Calculations on the reaction Pt(CH3)2* + H* → Pt(CH3)* + CH4* on Pt(111) with r2SCAN+rVV10//rev-vdW-DF2 (remark: this method puts whole depositions too far uphill) yield a reaction energy (each species adsorbed separately) of 0.16 eV.
Calculations on the etch step (*N)2(*NH)SiF + HCl(g) + NH3(g) → (*N)2SiClF···*NH2 + NH3(g) (HCl adding across the Si-N back bond (to *NH), with NH3 as the proton's relay) on (0001) face of beta-Si3N4 carrying 6.0 NH2 and 6.0 NH groups per square nanometer (1.50 nm² cell) with rev-vdW-DF2//r2SCAN+rVV10 (remark: not checked against measurements) yield a reaction energy (from the separated reactants to the separated products) of 0.72 eV, a reaction energy (from the separated reactants to the adsorbed products, before desorption) of 0.32 eV and a desorption energy of the gaseous product of 0.40 eV.
With r2SCAN+rVV10//rev-vdW-DF2, we obtain for the elementary step N2* → 2N* on Rh(111) with a F precoverage of 11.9 × 10¹⁴ atoms/cm² (1.01 nm² cell) (remark: not checked against measurements; the slab's lower magnetic state isn't used) a reaction energy (each species adsorbed separately) of 1.43 eV.
With optB88-vdW//rev-vdW-DF2, we obtain for the elementary step cyclo[C(CH2CH3)(SiCl2)CHCHCHCH]* → cyclo[C(CH2CH3)(SiCl)CHCHCHCH]* + Cl* on the Ni/Si-terminated NiSi(111) surface (remark: not checked against measurements; the surface itself rearranges) a reaction energy (each species adsorbed separately) of -0.53 eV.
Calculations on the surface reaction CH3CC_ads → CH2CC_ads + H_ads on CoSi(100), Co/Si termination with r2SCAN+rVV10//rev-vdW-DF2 (remark: not checked against measurements; the slab's lower magnetic state isn't used) yield a reaction energy (each species adsorbed separately) of 0.43 eV.
Calculations on TaBr5_ads → TaBr4_ads + Br_ads on aluminum-terminated Al3Ta(110) with r2SCAN+rVV10//rev-vdW-DF2 (remark: this method puts whole depositions too far uphill) yield a reaction energy (each species adsorbed separately) of -1.02 eV.
With RPBE//rev-vdW-DF2, we obtain for the surface step CNH2* ⟶ NH2* + C* on the silicon-terminated (112) facet of tetragonal WSi2 (remark: not checked against measurements; the surface itself rearranges) a reaction energy (each species adsorbed separately) of -0.53 eV.
Calculations on *CH3NC(CH3)NC → *CH2NC(CH3)NC + *H over Ir(111) with rev-vdW-DF2 (remark: not checked against measurements) yield a reaction energy (each species adsorbed separately) of -0.40 eV.